Q: What does GGA-PBEsol give for Cd2HgSeTe2 (Cmc21)?
A: The E_f is -0.33 eV atom⁻¹.

Q: What does MACE-MPA-0+D3(BJ) (machine-learned potential) give for Hf4ZrTiN4O6 (Cm)?
A: The volume is 13.7 Å^3/atom.

Task: estimate the LAK result for HfGe2SiO8 (Immm).
Answer: effective mass of electrons 0.34 mₑ

Task: estimate the r2SCAN+D3(BJ) result for a Sc substitutional on Hf (ScHf) (next to 3 Se and 3 Te) in Hf3TiSe4Te4 (P3m1) (1 out of 9).
Answer: substitution energy -0.52 eV

Task: estimate the r2SCAN+rVV10 result for a neutral As vacancy in MnRu2As (P4/mmm) (32-atom cell, from the pure elements).
Answer: formation energy 1.47 eV

Task: estimate the GGA-PBEsol result for Hf substituting for Y in perovskite YGaO3 (Pnma) (1 in 8).
Answer: substitution energy 2.62 eV

Task: estimate the r2SCAN+D4 result for BaCdOPo (P63mc).
Answer: computed energy band gap 1.19 eV

Q: What does SevenNet-l3i5 (machine-learned potential) give for V2CGe (R3m)?
A: The bulk modulus B_0 is 156 GPa.
In the lab, V2CGe (MAX phase, P63/mmc) shows a bulk modulus of 165 GPa.

Task: estimate the GGA-PBEsol result for a neutral vacancy on the Al sublattice (VAl) (3-fold site) in In3Al2N3As2 (Cm) (30-atom simulation cell).
Answer: D(E) averaged from about 0.4 eV below to about 0.4 eV above E_F 0.259 states/eV per atom

Q: What does HISS give for the (11-20) surface of MgTiN2 (R-3m) (7.5 Å film)?
A: The E_vac − E_CBM is 2.83 eV.

Task: estimate the SCAN+rVV10 result for a Sn substitutional on In (SnIn) (site 4 of 6) in In3GaSe2S2 (P3m1) (1 out of 18) (remark: doubtful: the moment doesn't fit the electron count, so bands are partly filled on this k-mesh).
Answer: total spin moment m_s of the cell 0.782 μB and maximum site-projected spin moment 0.143 μB

Q: What does MACE-MPA-0 (machine-learned potential) give for CaZrAsPO8 (Cm)?
A: The bulk modulus B_0 is 59 GPa.

Q: What does GFN1-xTB (tight binding) give for a Se substitutional on S (SeS) (site 5 of 8) in TaNb2WS8 (R3m) (1 out of 24) (remark: doubtful: it relaxed to a cell whose proportions differ from the given one's by over 8%)?
A: The D(E) averaged from about 0.4 eV below to about 0.4 eV above E_F is 0.699 states/eV per atom.

Q: What does HISS give for SrAg3Ga(100) surface (I4mm) (7.0 Å thick film)?
A: The computed energy band gap is 0.00 eV.

Q: What does LDA give for a two-dimensional crystal of WMoS4 (Pc) (1-layer)?
A: The VBM depth below vacuum is 6.08 eV.

Task: estimate the HSE06 result for Co3Zn(11-20) surface (R-3m) (3.8 Å thick film) (remark: doubtful: it includes the strain energy of another functional's geometry).
Answer: surface energy γ 1.75 J/m2